Crystal; Space group; Method; Volume [Å³ per atom]
Ba5Cu42P10; Pmm2; r²SCAN; 15
PtMg₂Ca; Pnma, #62; GGA-PBEsol; 22
Sr3B2N4; Pm-3m; r²SCAN; 16
HfZrN2S; P3m1; r²SCAN; 14